crystal	system	theory	remark	result
stepped silicon (001)-(2×1) surface, rebonded SB edge structure, all other surface sites capped by H	reaction Ge2H6(g) → GeH3* + GeH3* (dissociative adsorption) at the two atoms of the upper terrace's last dimer (bare Si and bare Si), periodic surface cell, 4.73 nm²	RPBE//r²SCAN+rVV10	r2SCAN+rVV10 missed its lab check on barriers; other bonds change too; the product isn't quite the equation's	E_a,rev 1.19 eV
oxygen vacancy near the a-HfO2/a-InGa3Zn2O8 interface	6.3 Å into the amorphous InGa3Zn2O8 from interface 1, total charge +1, reaction: H in the O vacancy → the vacancy + H on a nearby anion	HISS	one path at one site in one model; the products have a lower arrangement; not checked against measurements	E_a,rev 1.28 eV; ΔE = E_final − E_initial 0.08 eV
fluorinated monoclinic HfO2(-111), with 18.3 F per nm²	etch step *HfF5 + *O + HF(g) + H2O(g) → *HfF5-F + *O-H + H2O(g) (HF splitting its H-F bond over HfF5 and O, with H2O as the proton's relay), 1.31 nm² cell	rev-vdW-DF2//r²SCAN+rVV10	not checked against measurements; a barrierless path may exist; a higher saddle may lie on the way; other bonds change too; the product isn't quite the equation's; the saddle covers only a later part of the step; the saddle covers only part of the step; the saddle may be that of another motion; the surface is metastable, as it has a lower form	reverse activation energy from the adsorbed products -0.04 eV
normal Si–Si bond in the vicinity of the Si0.75Ge0.25(001)/SiO2 interface (Si0.75Ge0.25 at the in-plane lattice constant of Si)	1.6 Å into the Si0.75Ge0.25 from interface 1, total charge 0, reaction: Si-Si + NH3 → Si-NH2 + H-Si	r²SCAN+rVV10	one path at one site in one model; not checked against measurements	E_a,rev 1.69 eV
GaAs(110), with one OH on each top Ga and one H on each top As	etch step *Ga + *OH + HI(g) → *Ga-I + H2O(g) (HI turning OH into H2O), 1.35 nm^2 surface supercell	rev-vdW-DF2//r²SCAN+rVV10	not checked against measurements; a higher saddle may lie on the way; the saddle covers only a later part of the step; the saddle covers only part of the step; the surface is metastable, as it has a lower form	reverse activation energy from the adsorbed products 0.54 eV
an O vacancy near the interface of amorphous Al2O3 on amorphous InGaZnO4	1.6 Å into the amorphous InGaZnO4 from interface 2, total charge +2, reaction: H in the O vacancy + H on a nearby anion → the vacancy + H2	r²SCAN	one path at one site in one model; an end point may not be fully relaxed; the products have a lower arrangement; not checked against measurements	E_a,rev 0.08 eV
(0001)-oriented β-Si3N4 covered by NH2 and NH species at respective areal densities of 6.0 and 6.0 per nm²	etch step (*N)2(*NH)Zr(NH2) + HCl(g) → (*N)2(*NH)ZrCl + NH3(g) (HCl replacing NH2; Zr in place of the reacting Si atom; the site also has a dative bond to *NH), supercell cross-section 1.50 nm²	r²SCAN+rVV10	this method missed its lab check on barriers; a barrierless path may exist; a higher saddle may lie on the way; the saddle covers only a later part of the step; the saddle covers only part of the step; the saddle may be that of another motion	reverse activation energy relative to the adsorbed products 0.22 eV
SiO2 on (110)-oriented Si	Si dangling bond (backed by three Si, a centre of the Pb family) near the interface, 0.7 Å into the Si from interface 2, total charge 0, reaction: Si• + H2O → Si-OH + H	LC-ωPBE	one path at one site in one model; the bonds that change differ from those named; the released atom ends up bonded, not free; the products have a lower arrangement; not checked against measurements	E_a,rev 0.57 eV
near-interface N dangling bond with three Ga back bonds for Si3N4 on polar-oriented GaN	0.9 Å into the GaN from interface 2, the N face, (000-1), of GaN against Si3N4, total charge 0, reaction: N• + H2 → N-H + H	HISS	one path at one site in one model; the released atom ends up bonded, not free; not checked against measurements	E_a,rev 1.20 eV
Ge(100)-(2×1), with one H on each dimer atom	etch step (*Ge)GeF3 + HF(g) → *GeH + GeF4(g) (HF breaking the last Ge-Ge back bond; once the site has reacted with 2 HF), 1.28 nm² cell	HSE06-D3(BJ)//r²SCAN+rVV10	r2SCAN+rVV10 missed its lab check on barriers; a lower path may exist; may include the relief of strain in an etched pit	reverse activation energy relative to the adsorbed products 1.28 eV
amorphous SiO2 with a free OH density of 1.4 nm⁻²	etch step (*O)SiF3 + HF(g) + H2O(g) → *OH + H2O(g) + SiF4(g) (HF breaking the last Si-O back bond, with H2O as the proton's relay; once the site has reacted with 2 HF), Si site with initial Si-F bond lengths of 1.56, 1.57 and 1.58 Å and Si-O of 1.59 Å, cleavage of the 1.59 Å bond, 1.45 nm² surface cell	r²SCAN+rVV10	this method missed its lab check on barriers; a higher saddle may lie on the way; one patch of a glass that a learned potential made; one site of one small amorphous model; the saddle covers only a later part of the step; the saddle covers only part of the step; the surface is metastable, as it has a lower form	reverse activation energy relative to the adsorbed products 0.42 eV
Si dangling-bond defect of the Si_2O≡Si type near the interface of HfO2 on Si(001)	0.6 Å into the Si from interface 2, the lower (001) face of Si against HfO2, total charge +1, reaction: Si-H → bare Si + H in a nearby bond	HSE06	one path at one site in one model; this method missed its lab check	E_a,rev 0.58 eV